crystal & symmetry & case & functional & VBM depth below vacuum [eV] \\
\hline
SnSiO4 & P-421m & (100) surface, 9.1 Å film & HSE06@PBE & 8.78 \\